Calculations on PbSe₆TeZr (Cm, no. 8) with r2SCAN yield a Debye temperature from elastic constants of 152.6 K.

With HSE06, we obtain for LaO₈V₂Y (I4̄, no. 82) ((100) biaxial strain, ε = -1%) a computed band gap Eg of 4.38 eV.

With r2SCAN+rVV10, we obtain for PbS₂Sn (P6₃mc, no. 186) a V/N of 30.1 A^3/atom.

Calculations on CoNb₃ (Pm3̄n, no. 223) with r2SCAN yield a ρ of 8.678 g/cm3, an average nearest-neighbor distance ⟨dNN⟩ of 2.602 angstrom, an a-axis lattice constant of 5.056 angstrom and a mean distance d_avg of the 14 nearest atoms from the Nb site of 2.938 angstrom.

With r2SCAN, we obtain for Ca₂GaPdRh (Imm2, no. 44) a near-Fermi-level density of states (DOS, window half-width ≈ 0.2 eV) of 0.414 states/eV per atom.

With r2SCAN, we obtain for hexagonal close-packed zinc (initial structure: hcp) a product of resistivity and electron mean free path in the ab plane of 10.66 10⁻¹⁶ Ω m² and a ρλ product along [001] of 7.772 10⁻¹⁶ Ω m².

Calculations on CaGePd₃ (P4mm, no. 99) with PET-OMat-S (machine-learned potential) (remark: without LO-TO splitting) yield a highest phonon wavenumber at q = 0 (without LO–TO splitting) of 263 cm⁻¹.

With PBEsol, we obtain for AgCd₃Nb₅Ta (Amm2, no. 38) a heat of formation of 0.10 eV atom⁻¹.

With HSEsol, we obtain for BaCuP (P6₃/mmc, no. 194) a V/N of 22.7 A^3/atom.

With r2SCAN, we obtain for InO₈ScW₂ (P3̄m1, no. 164) (under 6 GPa pressure) a lowest q = 0 optical phonon frequency ν_opt (minus sign if imaginary) of -76.64 cm⁻¹, a mean electronic dielectric constant ε∞ of 3.824, a long-wavelength refractive index n∞ averaged over polarisation directions of 1.955 and a birefringence (ne − no) of -0.120.

With r2SCAN+rVV10, we obtain for GaB2As2Sb (Imm2) a near-Fermi-level density of states (DOS, window half-width ≈ 0.2 eV) of 0.073 states/eV per atom.

With PBEsol, we obtain for CPZr₂ (R3̄m, no. 166) a K0 of 183 GPa.

With r2SCANh, we obtain for Al₂InP₂Sb (I4̄m2, no. 119) (under 2 GPa pressure) a computed band gap Eg of 1.75 eV.

With MACE-MPA-0 (machine-learned potential), we obtain for AlIrTaTi (F4̄3m, no. 216) (remark: not the ground state) a lowest q = 0 optical phonon frequency ν_opt (minus sign if imaginary) of 106.6 cm⁻¹.

Calculations on ordered Mg₀.₇₅Hg₀.₂₅S (P4̄3m, no. 215) (under uniaxial strain of -2.25% in the [001] direction, other dimensions fixed) with DD-r2SCANH yield a computed band gap Eg of 3.59 eV.

Calculations on Ge₂PbSSeTe (I4mm, no. 107) with revTPSS yield a V/N of 25.4 A^3/atom.

Calculations on Ga5N2As2Sb (R3m) with PBEsol yield a V/N of 18.8 A^3/atom.

With LDA, we obtain for PdSn (P2₁3, no. 198) a near-Fermi-level density of states (DOS, window half-width ≈ 0.2 eV) of 0.294 states/eV per atom.

With vdW-DF2, we obtain for C₆MgN₆O₆Sr₂ (R3̄, no. 148) a heat of formation of -1.36 eV atom⁻¹.

With r2SCAN, we obtain for AlGa₅N₆ (P31m, no. 157) a computed Eg^dir of 2.752 eV.

With PET-OMat-S (machine-learned potential), we obtain for Ru₂Ta (Cmmm, no. 65) a K0 of 252 GPa.

Calculations on MgCd3SeTe3 (P3m1) with r2SCAN (remark: without LO-TO splitting) yield a highest phonon wavenumber at q = 0 (without LO–TO splitting) of 264 cm⁻¹.

With r2SCAN, we obtain for zinc-blende Si₀.₅Ge₀.₅ (under 1.5 GPa pressure) a V/N of 20.9 A^3/atom.

Calculations on Co₄Ga₃Mn (R3̄m, no. 166) with HSE06 (remark: doubtful: the run may have ended in a false, metastable or unconverged electronic or spin state) yield a net magnetization of 1.33 μB per atom.